## La₅AsS₄ (I4/mmm, tetragonal)
GGA-PBEsol results
ΔH_f: -2.10 eV/atom